Calculated properties

Crystal & Symmetry & Case & Theory & Extinction ratio of the wire-grid polariser at a wavelength of 193 nm [dB] & Pass-axis transmittance of the wire grid at 193 nm [%] \\
\hline
half-Heusler TiNiSn & - & - & Meep, on r²SCAN+rVV10 with the gap of HSE06 & 23.2 & 31 \\
NiCoO3 & R-3, #148 & - & Meep, on r²SCAN & 12.7 & 24 \\
Ta & R-3m, #166 & - & Meep, on r²SCAN & 24.8 & 34 \\
Ti3V2Ge3 & P6_3/mcm, #193 & gap: HSE06, wavelength: 193, period: 100, width: 30, height: 150 & Meep, on r²SCAN & 25.4 & 31 \\